formula  system  method  remark  O K-edge XANES peak height (absolute cross section, peak 1 of 3) [Mb]  cross section at the 2nd of 3 maxima in the O K-edge NEXAFS [Mb]  O K-edge NEXAFS cross section at the 3rd of 3 maxima [Mb]
amorphous In-Ga-Zn oxide (In:Ga:Zn = 3:2:1)  O atom (neighbours Ga at 1.84 Å (which has 4 O), Ga at 2.08 Å (6 O), In at 2.13 Å (4 O), In at 2.39 Å (6 O)), defect-free, quenched sample 5, 1 eV broadening, energy scale calibrated to ZnO's measured peak  r²SCAN with half a core hole  not checked against measurements; a learned potential made the glass  0.78  1.11  1.25
a-InGaZnO4  O atom (of a hydroxyl; neighbours In at 2.21 Å (which has 6 O), In at 2.22 Å (6 O), Ga at 2.23 Å (5 O); H at 0.965 Å; 0.96 Å from the defect) at interstitial H (charge +1; as a hydroxyl; nearest metals Ga at 2.6 Å, In at 2.7 Å, In at 2.7 Å, Ga at 3.0 Å and Zn at 3.4 Å), spectral broadening 1 eV, measured ZnO peak used as the energy calibration standard  r²SCAN with half a core hole  not checked against measurements; a learned potential made the glass; includes a lasting rearrangement of the glass  1.08  1.21  0.73